Compound; Space group; Method; Remark; Mixing energy relative to PbSnSe₂ and PbSnTe₂ in the P21/m structure [meV/atom]
Pb₂Sn₂Te₃Se; Cm; rev-vdW-DF2; doubtful: the cell and its end members may not have kept one structure; 41.04